Computed values

When amorphous Ti43Zr30Si27 is calculated with r2SCAN meta-GGA (remark: a learned potential made the glass; this method failed its lab check), the total thermal conductivity at 300 K is 4.29 W/(m K), the electronic thermal conductivity at 300 K is 3.68 W/(m K) and the vibrational thermal conductivity at 300 K is 0.61 W/(m K).
When amorphous W50B40Si10 is calculated with r2SCAN meta-GGA (remark: a learned potential made the glass; this method failed its lab check), the total thermal conductivity at 300 K is 4.50 W/(m K), the electronic thermal conductivity at 300 K is 4.01 W/(m K) and the vibrational thermal conductivity at 300 K is 0.49 W/(m K).
We ran r2SCAN meta-GGA on amorphous Zr–Ni (54 at.% Zr and 46 at.% Ni) (remark: a learned potential made the glass; this method failed its lab check) and found that its total thermal conductivity at 300 K is 4.96 W/(m K), its electronic thermal conductivity at 300 K is 4.32 W/(m K) and its vibrational thermal conductivity at 300 K is 0.64 W/(m K).
We ran r2SCAN meta-GGA on amorphous Zr50Ti31Al19 (remark: a learned potential made the glass; this method failed its lab check) and found that its total thermal conductivity at 300 K is 4.88 W/(m K), its electronic thermal conductivity at 300 K is 4.28 W/(m K) and its vibrational thermal conductivity at 300 K is 0.60 W/(m K).
We ran r2SCAN meta-GGA on amorphous W51Y20Pd17Al12 (remark: a learned potential made the glass; the alloy has partly unmixed; this method failed its lab check) and found that its total thermal conductivity at 300 K is 4.14 W/(m K), its electronic thermal conductivity at 300 K is 3.71 W/(m K) and its vibrational thermal conductivity at 300 K is 0.43 W/(m K).
We ran r2SCAN meta-GGA on amorphous W–Ti–Zn (57 at.% W, 35 at.% Ti and 8 at.% Zn) (remark: a learned potential made the glass; some cells are partly ordered; this method failed its lab check) and found that its total thermal conductivity at 300 K is 5.16 W/(m K), its electronic thermal conductivity at 300 K is 4.67 W/(m K) and its vibrational thermal conductivity at 300 K is 0.49 W/(m K).
When amorphous Ni–Ti–Hf (54 at.% Ni, 27 at.% Ti and 19 at.% Hf) is calculated with r2SCAN meta-GGA (remark: a learned potential made the glass; this method failed its lab check), the total thermal conductivity at 300 K is 4.30 W/(m K), the electronic thermal conductivity at 300 K is 3.70 W/(m K) and the vibrational thermal conductivity at 300 K is 0.60 W/(m K).
When amorphous Mo–Al (72 at.% Mo and 28 at.% Al) is calculated with r2SCAN meta-GGA (remark: a learned potential made the glass; some cells are partly ordered; this method failed its lab check), the total thermal conductivity at 300 K is 5.68 W/(m K), the electronic thermal conductivity at 300 K is 5.01 W/(m K) and the vibrational thermal conductivity at 300 K is 0.67 W/(m K).
We ran r2SCAN meta-GGA on amorphous lanthanum-titanium (50 at.% La and 50 at.% Ti) (remark: a learned potential made the glass; the alloy has partly unmixed; this method failed its lab check) and found that its total thermal conductivity at 300 K is 5.00 W/(m K), its electronic thermal conductivity at 300 K is 4.70 W/(m K) and its vibrational thermal conductivity at 300 K is 0.30 W/(m K).
We ran r2SCAN meta-GGA on amorphous Ti–Al–P (65 at.% Ti, 17 at.% Al and 18 at.% P) (remark: a learned potential made the glass; this method failed its lab check) and found that its total thermal conductivity at 300 K is 4.32 W/(m K), its electronic thermal conductivity at 300 K is 3.51 W/(m K) and its vibrational thermal conductivity at 300 K is 0.81 W/(m K).
We ran r2SCAN meta-GGA on amorphous tungsten-zirconium (50 at.% W and 50 at.% Zr) (remark: a learned potential made the glass; this method failed its lab check) and found that its total thermal conductivity at 300 K is 5.46 W/(m K), its electronic thermal conductivity at 300 K is 4.92 W/(m K) and its vibrational thermal conductivity at 300 K is 0.55 W/(m K).
We ran r2SCAN meta-GGA on amorphous Zr–W–Cu–Si (65 at.% Zr, 14 at.% W, 12 at.% Cu and 9 at.% Si) (remark: a learned potential made the glass; this method failed its lab check) and found that its total thermal conductivity at 300 K is 4.86 W/(m K), its electronic thermal conductivity at 300 K is 4.33 W/(m K) and its vibrational thermal conductivity at 300 K is 0.54 W/(m K).